transition-state theory on r2SCAN+rVV10 predicts that the reaction [C2H5O]* + Hf(NMe2)4 → NMe2* + [C2H5O]Hf(NMe2)3 (Hf(NMe2)4 = tetrakis(dimethylamido)hafnium) at a full inhibitor layer of ethanol (bound by EtOH → C2H5O* + ½ H2; 4.7 per nm²) on clean Cu(111) (1.48 nm² surface unit cell, gas-phase pressure of 10 Pa) (remark: not checked against measurements; from a constrained structure, not a true saddle; the separated products may be too high; the top may be a constrained point on the way into the layer; with estimated vibrations) has a lg(r_net / s⁻¹) per site, competing pathways excluded, T = 150 °C of -7.1, a lg(r_net / s⁻¹) per site, competing pathways excluded, T = 250 °C of -6.7 and a lg(r_net / s⁻¹) per site, competing pathways excluded, T = 350 °C of -6.5.
transition-state theory on rev-vdW-DF2//r2SCAN+rVV10 gives the reaction Si-H* + SiH3Cl → Si-Cl* + SiH4 on Si0.5Ge0.5(100)-(2×1), with one H on each dimer atom (1.22 nm² cell, gas at 10 Pa) (remark: this method missed its lab check on sticking probabilities; one random arrangement of the alloy; with estimated vibrations) a lg(r_net / s⁻¹) per site, competing pathways excluded, T = 150 °C of -14.7, a lg(r_net / s⁻¹) per site, competing pathways excluded, T = 250 °C of -11.6, a lg(r_net / s⁻¹) per site, competing pathways excluded, T = 350 °C of -9.5 and a lg(r_net / s⁻¹) per site, competing pathways excluded, T = 450 °C of -8.0.